First-principles data

bare (-111) surface of monoclinic HfO2, surface Hf atom (bonded to 6 O, and to O of the adsorbate; 1.3 Å below the adsorbate-free surface's top heavy atom; one of 2 alike) beside intact adsorbed hexafluoroacetylacetone (enol), at a coverage of 0.76/nm² / PBEsol ΔSCF on r2SCAN+rVV10 geometries (remark: its lab check passed, but had no case like this; its calibration, in a metal, may not carry over; at best metastable, as a reacted form is lower; less sure for a transition metal in a compound) / Hf 4f7/2 BE (vs. E_vac of the adsorbate-free surface, one-point calibration to experiment): 21.17 eV